Computed values

formula & space group & case & theory & remark & result \\
\hline
Ag & Fm$\bar{3}$m & vacancy-mediated migration of Fe, substitutional on the Ag site, paired with V_Ag & RPBE on r2SCAN geometries & the same calculation in r2SCAN missed its lab check on differences between solutes & E$_{a}$ for diffusion, equilibrium c$_{v}$ 1.29 eV; activation energy of diffusion at a fixed vacancy concentration 0.66 eV \\
V_O filled by one H in amorphous In-Y-O, In:Y = 5:1 & - & site-averaged value & HSE06 + transition-state theory with r2SCAN prefactors & a learned potential made the glass; not checked against measurements; in r2SCAN it would probably ionise first at some sites & log10 rate constant (s⁻¹) at 100 °C for M–H → M′–H transfer over the lowest barrier, q = +1 -4.5; log10 rate constant (s⁻¹) at 250 °C for M–H → M′–H transfer over the lowest barrier, q = +1 0.6; log10 rate constant (s⁻¹) at 400 °C for M–H → M′–H transfer over the lowest barrier, q = +1 3.5 \\
bare β-Ga2O3(010) & - & F atom (bonded to Ga of the surface) of reacted MoF6 (split into F4Mo (on Ga and O) and 2 × F (on Ga)), coverage 0.73 per nm² & HSE06 ΔSCF on r2SCAN+rVV10 geometries & its lab check passed, but had no case like this; the surface is metastable, as it has a lower form; other products may be lower & F 1s binding energy (referenced to the vacuum level of the adsorbate-free surface, calibrated to one measured line) 689.45 eV \\
hydroxylated (111)-oriented slab of bixbyite Y$_{2}$O$_{3}$ with 3.1 bridged OH groups per nm² & - & C atom (in C5HF6O2; bonded to H and 2 C) of reacted hexafluoroacetylacetone (enol) (split into C5HF6O2 (on Y) and H (on O)), areal coverage of 0.52 per square nanometer & r2SCAN+rVV10 & other products may be lower & bond length d(C-H) 1.08 Å; interatomic distance between bonded C atoms 1.40 Å; perpendicular height above the outermost heavy atom of the adsorbate-free substrate 2.6 Å \\
bixbyite In$_{2}$O$_{3}$ & Ia$\bar{3}$ & Hf-Zn pair (HfIn–ZnIn), charge +1, spin 1/2, on the In site with 6 O at a mean 2.19 Å and the In site with 6 O at a mean 2.19 Å, about C1 symmetry, nucleus: Zn with 6 O at 2.06 to 2.31 Å, part of the defect, 2.08 Å from the atom with the most spin & PBEsol on HSE06 geometries & a lower, rearranged state exists & ⁶⁷Zn quadrupolar coupling constant C$_{Q}$ 6.77 MHz; integrated spin magnetization in the atom's Voronoi volume 0.056 electrons \\
gallium arsenide (GaAs) & - & N-Si pair (NAs–SiGa), charge 0, spin 1/2, about Cs symmetry, nucleus: As with 1 Si at 2.45 Å and 3 Ga at 2.48 to 2.51 Å, 2.45 Å from the atom with the most spin, mean of 2 alike & HSE06 hybrid DFT & this charge is never the stable one; probably depends on the cell's size; rough, as it's sensitive to the k-mesh; the isotropic part lacks core polarization; in a test radical the isotropic part was over 25% off the all-electron value & isotropic part of the ⁷⁵As hyperfine interaction 127 MHz; axial hyperfine interaction parameter b for ⁷⁵As (where A∥ = a + 2b) 5.75 MHz \\
an As dangling bond (backed by two Ga and one Al) with added F near the interface of Al2O3 on As-terminated GaAs(001) & - & 1.0 Å into the GaAs from interface 2, the lower As-terminated (001) face of GaAs against Al2O3 & r2SCAN meta-GGA & one site in one model; a lower structure may be missing; the passivant doesn't stay bonded at the defect; includes a wider rearrangement of the stack; the defect moves or rebonds away from this site; the same calculation in HSE06 missed its lab check & E$_{t}$ − E$_{v}$ (-1/-2), GaAs 0.56 eV \\
In-Ga-Zn oxide (amorphous, 1:2:1 metal atomic ratio) & - & O atom (bonded to 1 Ga and 3 Zn at 1.90 to 2.12 Å), pristine, quenched model 8 & r2SCAN meta-GGA & such values missed their lab check; a learned potential made the glass & nuclear quadrupole coupling constant C_Q of ¹⁷O 1.80 MHz; η$_{Q}$ 0.62 \\
elementary step NH$_{3}$* → NH$_{2}$* + H* on CO-covered Ir(111) with 7.8 preadsorbed CO per nm² & - & lateral cell area: 1.03 nm² & harmonic transition-state theory on optB88-vdW//rev-vdW-DF2 & the same calculation in rev-vdW-DF2 missed its lab check on clean surfaces' barriers; the layer rearranges into a higher form than its reference, and a lower one may exist & log10 of the rate constant of the forward reaction in s⁻¹ at 200 °C 0.5; log10 of the rate constant of the forward reaction in s⁻¹ at 300 °C 2.8; log10 of the rate constant of the forward reaction in s⁻¹ at 400 °C 4.4; log10 of the reverse reaction rate per site in s⁻¹ at unit coverages and 300 °C 5.6; log10 of the probability of reaction per impinging gas molecule at 300 °C, provided the layer does not block it -6.8 \\
monolayer NbOClBr in the NbOI$_{2}$ structure with alternating Cl and Br bridges and metal–metal dimers across the Cl bridges & - & relaxed from a polar initial structure & DFT-LDA & not checked against measurements & E$_{v}$ vs. top-surface vacuum level -6.076 eV; conduction band minimum relative to the top vacuum level -5.421 eV \\
the reaction Pt(CH3)2(cod)(g) + 10 O2(g) → Pt(s) + 10 CO2(g) + 9 H2(g) & - & cod: 1,5-cyclooctadiene & optB88-vdW//rev-vdW-DF2 & this method missed its lab check, putting depositions too far uphill & reaction energy without zero-point or thermal corrections -38.85 eV; ΔG$_{rxn}$ (200 °C, each gas at 1 bar) -44.67 eV; ΔG$_{rxn}$ (300 °C, each gas at 1 bar) -45.60 eV; ΔG$_{rxn}$ (400 °C, each gas at 1 bar) -46.56 eV \\
reaction Cu(P(CH3)3)(acac)(g) + 3/2 [Al(N(CH3)2)3]2(g) → CuAl2(s) + Al(N(CH3)2)2(acac)(g) + P(CH3)3(g) + 7/2 HN(CH3)2(g) + 7/2 CH3NCH2(g) & - & acac: acetylacetonate & rev-vdW-DF2 & this method missed its lab check, putting depositions too far uphill & reaction energy without zero-point or thermal corrections 6.06 eV; ΔG$_{rxn}$ (200 °C, each gas at 1 bar) 0.35 eV; ΔG$_{rxn}$ (300 °C, each gas at 1 bar) -0.74 eV; ΔG$_{rxn}$ (400 °C, each gas at 1 bar) -1.82 eV \\
cubic SrTiO3 & Pm-3m & Cd on Sr's site & HSE06 hybrid DFT & - & q$_{min}$ (lowest stable charge state) 0.00 e \\
polar Pca2_1 HfO$_{2}$(001) slab between the Ti faces of two TiN(111) electrodes shorted together & - & 8 cation planes thick, rock-salt TiN strained to fit the film, abrupt single-domain model, polarization counted from cubic fluorite, with 1/2 F added for each outermost cation at its top interface, polarized toward the top interface & r2SCAN+rVV10 & not checked against measurements & n-type Schottky barrier shift at the top interface with respect to the stoichiometric case -0.49 eV \\
PO* + * → O* + P* on Rh(100), with * a surface site & - & - & harmonic transition-state theory on RPBE//rev-vdW-DF2 & - & log10 of the rate constant of the forward reaction in s⁻¹ at 200 °C -6.0; log10 of the rate constant of the forward reaction in s⁻¹ at 300 °C -2.8; log10 of the rate constant of the forward reaction in s⁻¹ at 400 °C -0.5; log10 of the reverse reaction rate per site in s⁻¹ at unit coverages and 300 °C 0.2 \\
OSG (SiCOH) with one methyl group per three Si atoms (modeled as Si$_{30}$C$_{10}$O$_{55}$H$_{30}$) & - & reaction Si-CH3 + CH3OH → Si-OCH3 + CH4 of one molecule with one Si-CH3 bond, single site chosen for a low-energy product: bond length 1.83 Å, Si under attack with 3 O and 1 C neighbors, departing C with 3 H and 1 Si neighbors and angles to the bond of 110°, 111° and 112° & PBE0-D3(BJ) on r2SCAN+rVV10 geometries & barely checked against measurements; the glass is a bond-switching model; probably about 0.2 eV too low, to judge by coupled cluster on molecules & energy of the activated complex relative to the free gas and the bare glass 1.93 eV; activation energy relative to the molecule's lowest-energy state next to the bond 2.35 eV \\
Nb & Im$\bar{3}$m & Li in solid solution & r2SCAN meta-GGA & this method missed its lab check on differences between solutes & Q$_{vac}$ (equilibrium, from the most stable site) 3.18 eV \\
Sn at the Σ3 (112)[1-10] symmetric tilt grain boundary in bcc W & - & one solute atom per 0.74 nm² & r2SCAN meta-GGA & not checked against measurements & surface segregation energy from a substitutional site in bulk W, solute at its most stable site on either fracture surface (negative if bound) -3.56 eV \\
second intermediate in the aqueous cleavage of the Si-N bond of Si(SiH3)2(NH2)-NHSiH3 (a cluster model of silicon-rich nitride) by water (helped by H3PO4) & - & 3 further explicit waters, etchant at 1 mol/L, associative path; at this point: adduct & ωB97M-V/SMD//B3LYP-D4 & - & Wiberg bond order between the central Si and the leaving N 0.39; net atomic charge of the silicon centre from intrinsic atomic orbitals 0.91 e; IAO charge on the leaving N -0.95 e; Wiberg bond order (WBO) of the new silicon–oxygen bond 0.67 \\
clean InAs(110) & - & etch step *In + *AsH2 + HF(g) → *In-F + AsH3(g) (HF turning AsH2 into AsH3; once the site has reacted with 2 HF), 1.57 nm² slab model & r2SCAN+rVV10 & not checked against measurements & energy change on adsorption of the intact reactant (negative if bound) -0.66 eV; ΔE$_{rxn}$ with reactants and products at infinite separation 0.52 eV; energy of reaction for the most favourable site examined, with reactants and products at infinite separation 0.40 eV; energy change on forming the adsorbed products from the separated reactants -0.46 eV; desorption energy E$_{des}$ of the volatile product 0.98 eV \\
4H-SiC & P6$_{3}$mc & Cl-Ti pair (ClC–TiSi), 4H polytype, charge +1, spin 1, on the quasi-cubic site of C and the quasi-cubic site of Si, about Cs symmetry, nucleus: Cl with 3 Si at 2.24 to 2.57 Å and 1 Ti at 2.41 Å, part of the defect, 2.41 Å from the atom with the most spin & PBEsol on HSE06 geometries & the ground state is unsure; the isotropic part lacks core polarization; in a test radical the isotropic part was over 25% off the all-electron value & ³⁵Cl isotropic hyperfine coupling constant 46.8 MHz; A$_{aniso}$(³⁵Cl) (A∥ = A$_{iso}$ + 2A_aniso) 0.45 MHz \\
In-Ga-Zn oxide (amorphous, 5:1:6 metal atomic ratio) & - & O atom (neighbours In at 2.08 Å (which has 5 O), In at 2.21 Å (5 O), Zn at 2.22 Å (6 O), In at 2.40 Å (5 O)), pristine structure from quench run 7, 1 eV line broadening, absolute energy scale set by the measured peak of ZnO & r2SCAN with half a core hole & such values missed their lab check; a learned potential made the glass & O K-edge XANES onset energy at σ = 0.25 Mb 530.97 eV; intensity-weighted mean energy of the O K-edge absorption (528–548 eV) 537.95 eV; photon energy of the 1st of 3 absorption maxima at the oxygen K edge 532.8 eV; absorption peak position E$_{peak}$ at the O K edge (peak 2 of 3) 534.8 eV; energy of the 3rd of 3 absorption maxima at the oxygen K edge 537.9 eV \\
anatase TiO2 & I41/amd & vanadium (V, which isn't a vacancy) on Ti's site, charge -1, spin 1, about C2v symmetry, nucleus: Ti with 6 O at 1.93 to 2.01 Å, 3.0 Å from the atom with the most spin, mean of 2 alike & HSE06 hybrid DFT & - & integrated spin magnetization in the atom's Voronoi volume 0.007 electrons; site-projected net spin of s character (PAW sphere) 0.001 electrons; integrated d spin density inside the atomic PAW sphere 0.006 electrons \\
initially bare WO$_{3}$(001) (monoclinic phase), 2.8 O/nm² exchanged, 2 F in for every O out & - & A = 1.08 nm² per surface cell & r2SCAN+rVV10 & from a provisional projection & mean F-W ICOHP for added fluorine bonded to 1 W -6.69 eV; mean BO(F–W) by ICOBI, added F bonded to 1 W 0.78 \\